Simulation summary

At the rev-vdW-DF2 level, the decomposition of surface-bound C2H2 to surface-bound CHC and hydrogen adatom on Mo(111) (remark: not checked against measurements) shows a reaction energy at infinite separation of the adsorbed species of -0.32 eV.

At the ωB97X-D3(BJ) level, the transition state of the gas-phase silylation Rh(EtCp)(CO)2 + SiH4 → Rh(SiH3)(CO)2 + EtCpH (singlet path; EtCpH: 1-ethylcyclopentadiene) shows a breaking Rh–C bond length of 2.17 Å, a Mayer bond order for the Rh-C bond being cleaved of 0.85, a breaking H–Si bond length of 2.16 Å, a Mayer bond order for the H-Si bond being cleaved of 0.17, an incipient Rh–Si bond distance of 2.38 Å and a Mayer bond order of the forming Rh-Si bond of 0.77.

According to vdW-DF2, Zr(NMe2)4 adsorbed on bare Rh(111) (molecularly adsorbed at 1.01 per nm²) (remark: the same calculation in r2SCAN+rVV10 missed its lab check) has an energy of adsorption, negative when adsorption is favorable of -2.15 eV.

According to HSE06 + Boltzmann transport with a constant relaxation time, hexagonal ScRu6P4 (P-6m2) (after r2SCAN structural relaxation) (remark: the same calculation in r2SCAN missed its lab check on Hall coefficients for a constant mean free path; a component's sign depends on the scattering that is assumed; so anisotropic that a polycrystal's value can lie far from the mean) has an ordinary Hall coefficient R_0 at 295 K in a weak field parallel to a (negative for electron-like carriers) of -2.92 ×10⁻¹⁰ m³/C, a low-field ordinary R_H (295 K, H ∥ c) of 5.94 ×10⁻¹⁰ m³/C and an ordinary Hall coefficient R_0 in the weak-field limit at 295 K, averaged over directions (negative for electron-like carriers) of 0.035 ×10⁻¹⁰ m³/C.

At the ωB97X-D3(BJ) level, gaseous IrMe(CO)⁻ (doublet, anion of: carbonyl(methyl)iridium) shows an Ir partial atomic charge (Hirshfeld) of -0.24 e, a sum of Hirshfeld atomic charges over the CH3 ligand of -0.41 e, a net Hirshfeld charge on coordinated CO of -0.36 e, a Hirshfeld spin population on the Ir atom of 1.06, a Hirshfeld spin population on the methyl ligand of 0.01 and a Hirshfeld spin population on the carbonyl ligand of -0.06.

At the B2GP-PLYP-D3(BJ)//ωB97X-D3(BJ) level, the gas-phase dissociation Cu(vtms) → Cu + SiMe3(vinyl) (vtms: vinyltrimethylsilane) (remark: not checked against measurements) shows a BDE at 0 K of 0.41 eV.

According to HSE06 on r2SCAN+rVV10 geometries, a slab model of the tetragonal ZrO2 (110) surface (P42/nmc, free-standing, 6 cation layers) (Miller indices referred to a 3.6 × 3.6 × 5.2 Å cell, NH substituted for O, 2 per 26 Å² surface cell on each side) (remark: this method missed its lab check; it may have no barrier to the lower form; sensitive to the arrangement of H; only metastable; the k-mesh can miss a band edge) has an IP (bulk VBM, average of both sides) of 6.83 eV.

According to RPBE on r2SCAN+rVV10 geometries, a wurtzite Al0.86Sc0.14N(0001) capacitor with short-circuited Mo(111) electrodes (8-cation-layer monodomain film, minority cations ordered in zigzag chains, sharp interfaces, bcc Mo electrodes strained to the film lattice) (remark: the same calculation in HSE06 missed its lab check; the electrode is strained by up to 5.8%) has a φ_Bn at the interface where P points from the electrode into the film of 1.53 eV, an E_C − E_F at the interface that the polarisation points towards of 1.29 eV, a Schottky barrier for holes Φ_Bp (P away from the contact) of 1.98 eV and a hole Schottky barrier height with polarization pointing toward the interface of 2.22 eV.

According to optB88-vdW//rev-vdW-DF2, *Mo(NH2)(CO)3 → *Mo(NH2)(CO)2 + *CO on β-Mo2N(001) (Mo/N-terminated) (remark: the same calculation in rev-vdW-DF2 missed its lab check) has an E_a from the adsorbed reactant of 0.24 eV.

According to r²SCAN, Ca-doped monoclinic Hf0.5Zr0.5O2 (P21/c) with Ca on 3.12% of cation sites and charge-compensating vacancies on 1.56% of O sites (polar-phase (111) in-plane lattice, ε_∥ = +3%, this phase in its lowest-energy epitaxial orientation, single quasirandom Zr16Hf15CaO63 supercell) (remark: not checked against measurements) has a computed E_gap (counting any defect levels) of 4.14 eV.

According to rev-vdW-DF2//PBE0-D3(BJ), the gas-phase reaction CH3C(O)NCH2 → CH2CO + CH2NH (remark: not checked against measurements) has a heat of reaction, ΔH, at 298 K of 115.6 kJ mol⁻¹.

According to RPA+rSE@PBEsol//r2SCAN+rVV10, AlMe3 adsorbed on hydroxylated wurtzite ZnO(10-10), with 3.0 terminal OH, 3.0 bridging OH and 3.0 H2O per nm² (coverage 0.75 per nm², intact) (remark: not checked against measurements; counts from the monomer, though the vapour can be largely dimers; a bond of the surface opens) has an energy of adsorption, negative when adsorption is favorable of -1.50 eV.

According to PBEsol ΔSCF on r2SCAN geometries, an Al-on-Si substitution (Al_Si) in β-Si3N4 (charge -1, atom: N with 2 Si at 1.69 Å and 1 Al at 1.83 Å, 1.8 Å from the defect) (remark: such values missed their lab check) has a N 1s XPS chemical shift vs. the equivalent site in the defect-free crystal of -1.33 eV and a N 1s XPS chemical shift vs. the mean of all nitrogen sites in the defect-free crystal of -1.23 eV.

At the RPBE on rescaled r2SCAN geometries level, a free-standing 0.71 nm thick (100) film of CoSi2 (Fm-3m) (5 atomic layers, both faces Si-terminated, with 7.1 O atoms/nm² adsorbed in an ordered layer on the top face) shows a Fermi-level DOS normalized per conductor atom of 0.459 states/(eV atom).

At the r²SCAN level, In/Ta co-substituted Pca2₁ Hf0.5Zr0.5O2 (In on 3.12% of cation sites, Ta on 3.12% of cation sites) (fully relaxed, one Hf15Zr15InTaO64 special quasirandom structure (SQS), single-domain, x_1 along the long axis and x_3 along P, with P referenced to fluorite) (remark: not checked against measurements) shows an elastic stiffness C44 of 90 GPa, an elastic stiffness C55 of 86 GPa and an elastic stiffness C66 of 127 GPa.

According to HSE06, O interstitial in amorphous Ga-Zn-O (Ga:Zn = 2:1) (at a site where it relaxes in charge state 0 to a peroxide ion, with O–Ga bonds of 2.06 and 2.22 Å on one O and 1.95 and 2.08 Å on the other) (remark: a learned potential made the glass; not checked against measurements, and a related check on crystals missed; one site in one model) has an ε(0/-2) − E_v of 1.49 eV.

At the PBEsol level, the band of the scissor of GeH2 bonded to Ge and Si (mixed with the scissor of GeH2 bonded to Ge; one mode per cell) at the reacting site after the step Ge2H6(g) → Ge2H5* + H* (at neighbouring atoms of two dimers in one row (bare Si and bare Si)) on silicon (001) (clean, 2x1 reconstruction) (cell covering 2.4 square nanometres) (remark: not checked against measurements; the product may have lower forms; rough, from few k-points) shows an in-plane infrared intensity I_x + I_y per cell of 9.5 km/mol.

According to RPBE//rev-vdW-DF2, CH3CH2CHC* → CH3CHCHC* + H* on the Ni/Si-terminated NiSi(010) surface (lattice parameters b < a < c) (remark: not checked against measurements) has a reaction energy at infinite separation of the adsorbed species of -0.03 eV.

At the PBEsol level, pseudomorphic V/Pd(110) (remark: the same calculation in r2SCAN+rVV10 missed its lab check on wetting) shows a formation energy per atom of monolayer 1 relative to the unstrained bulk metal (negative = wetting) of -0.09 eV, a layer 2 addition energy per atom, relative to the equilibrium bulk metal of 0.49 eV, a layer 3 addition energy per atom, relative to the equilibrium bulk metal of -0.41 eV, a γ(1 ML/substrate) − γ(bare substrate), with μ_metal = E_bulk of -0.13 J m-2 and a ΔE_bury per atom (first ML beneath one substrate layer) of -0.69 eV.

At the r2SCAN+rVV10 level, a top Al atom (originally bonded to 2 O and 2 F) carrying 1 CO on amorphous Al2O3 with 7.2 F/nm² (simulation cell with a 1.11 nm² cross-section parallel to the surface) (remark: a state may be metastable; one patch of a glass that a learned potential made; the surface is metastable, as it has a lower form) shows a Bader charge of the Al atom of 2.60 e, a total ligand charge from Bader analysis of 0.01 e, an outward relaxation of the Al atom of -1.14 Å, a shortest Al–surface bond length of 1.81 Å and a N_b(Al–surface), remaining of 5.

According to r2SCAN+rVV10//rev-vdW-DF2, adsorbed NH2 on the (111) surface of platinum (1.29 nm² of surface per periodic cell) (remark: a forced packing, past saturation; the thin slab's top layer has slid) has a ΔE_f per adsorbate at 14.8 nm^-2 vs. NH3(g) and H2(g), mean of 1.05 eV.

According to r²SCAN, an O atom (bonded to 2 In and 1 Ga; 1.77 Å from the defect) at interstitial H (charge +1; as a hydroxyl; nearest metals Ga at 2.4 Å, In at 2.6 Å, In at 2.6 Å, In at 2.9 Å and Ga at 3.2 Å) in amorphous In-Ga-Zn-O (In:Ga:Zn = 4:1:1) (remark: such values missed their lab check; a learned potential made the glass) has an oxygen-17 quadrupolar coupling C_Q of 3.53 MHz and an EFG tensor asymmetry of 0.75.

According to DD-r2SCAN, a pair made of a P-on-Si substitution and a H interstitial defect (P_Si–H_i) in 4H-SiC (hexagonal Si site, spin moment 1 μB in charge state +1 and 0 μB in charge state 0, metastable in charge state +1) (remark: one charge is never the lowest (negative U)) has an ε(+1/0) − E_v of 0.80 eV and an E_c − ε(+1/0) of 2.71 eV.

At the r²SCAN level, dissolved Co in VN (P-6m2) (rich limits set by the pure elements or spontaneous vacancies, ignoring other compounds) (remark: not checked against measurements) shows an equilibrium E_a for interstitial diffusion from the ground-state site, V-rich of 6.60 eV and an equilibrium E_a for interstitial diffusion from the ground-state site, N-rich of 9.31 eV.